Simulation summary

Calculations on a pair made of sodium incorporated on the magnesium sublattice and gallium incorporated on the magnesium sublattice in magnesia (charge -1, spin 1/2, about C2v symmetry, nucleus: Na with 6 O at 2.21 to 2.23 Å, part of the defect, 2.89 Å from the atom with the most spin) with DD-PBE0 on HSE06 geometries (remark: this charge is never the stable one; the isotropic part lacks core polarization) yield an isotropic ²³Na hyperfine coupling a of 2.05 MHz and an axial ²³Na hyperfine coupling b (A∥ = a + 2b) of 0.41 MHz.